Q: What does r²SCAN give for Al at the coincidence boundary between Mo (110) and hexagonal wurtzite AlN (000$\bar{1}$) terminated by N (most stable site, one solute atom per 0.84 nm², matched at 6:5 surface cells, rotated by 19.5°, AlN strained by 1.4% and -0.6%) (remark: an idealized interface, with no sites tried inside the AlN)?
A: The shortest Al-N distance from the solute is 2.15 Å, the shortest Al-Mo distance from the solute is 2.69 Å, the net atomic charge of the Al solute (Bader) is 1.27 e and the atomic volume of the Al solute (Voronoi) is 15.1 Å3.

Task: estimate the r²SCAN result for interfacial Al in the Ir(111)/N-TiN(111) coincidence interface (N-terminated TiN) (most stable site, one solute atom per 1.02 nm², matched at 16:13 surface cells, rotated by 13.9°, TiN strained by 0.8% and 0.8%) (remark: an idealized interface, with no sites tried inside the TiN).
Answer: shortest Al-N distance from the solute 1.89 Å, shortest Al-Ir distance from the solute 2.52 Å, net atomic charge of the Al solute (Bader) 2.28 e and atomic volume of the Al solute (Voronoi) 15.6 Å3